Compound & Functional & Depth of the first electron [eV] & Correlation energy U [eV] & Binding energy [eV] \\
\hline
three-coordinated O vacancy next to Ti and Al dopants in HfO2 (Δμ(O) = −0.4 eV) & HSE06 hybrid DFT & 2.32 & 1.31 & 1.78 \\